compound & symmetry & case & theory & electron work function [eV] \\
\hline
Ga2Zn2SrBa2 & R-3m & (11-20)-oriented surface, film thickness 11.2 Å & DFT-PBEsol & 2.84 \\